Calculations on an O atom (bonded to 2 In and 2 Zn; 3.18 Å from the defect) at interstitial H (charge -1; as H on metal; nearest metals Zn at 1.7 Å, Zn at 1.8 Å, Ga at 2.2 Å, Zn at 2.9 Å and Zn at 3.1 Å) in amorphous In-Ga-Zn oxide (In:Ga:Zn = 1:1:2) with r²SCAN (remark: such values missed their lab check; a learned potential made the glass; usually not the lowest form at this charge; includes a lasting rearrangement of the glass) yield a quadrupole coupling C_Q of ¹⁷O of 1.79 MHz and a field-gradient asymmetry η of 0.48.

Calculations on a C atom (bonded to 3 H and C) of intact adsorbed BuPO3H2 on dried amorphous SiO2, with strained, exposed Si and 1.4 free OH per nm² (coverage 0.69 per nm²) with r2SCAN on r2SCAN+rVV10 geometries (remark: one small patch, and a learned potential made the glass; the surface is metastable, as it has a lower form; at best metastable, as a reacted form is lower) yield a Bader charge of C (ground state) of 0.01 e, a Bader charge of C (with the core hole, counting its charge) of -1.09 e and an adsorbate's gain of Bader electrons with the core hole (which overstates the charge transfer) of 0.04.

With transition-state theory on rev-vdW-DF2//r2SCAN+rVV10, we obtain for the reaction MoO2Cl2 → MoO2Cl2* (between the inhibitors) at a full inhibitor layer of acetylacetone (enol) (bound by Hacac → C5H7O2* + ½ H2; 2.7 per nm²) on pristine W(110) (1.48 nm² slab cell, gas phase at 10 Pa) (remark: not checked against measurements; from a constrained structure, not a true saddle; the top may be a constrained point on the way into the layer; with estimated vibrations) a log10 of the net rate per site in s⁻¹, ignoring competing reactions (250 °C) of -1.7, a log10 of the net rate per site in s⁻¹, ignoring competing reactions (400 °C) of -1.4 and a log10 of the net rate per site in s⁻¹, ignoring competing reactions (550 °C) of -1.2.

Calculations on migration of the F_{O}–V_{O} pair in β-gallium oxide (path: the lowest for long-range travel along one line, charge +1) with GGA-PBEsol (remark: a rival form or path lies close; not checked against measurements) yield a migration volume (positive if pressure raises the barrier) of 5.4 Å³, a slope of the migration barrier with tensile biaxial strain in the (001) plane of -124 meV/% and a slope of the migration barrier with tensile strain under uniaxial stress along [100] of 101 meV/%.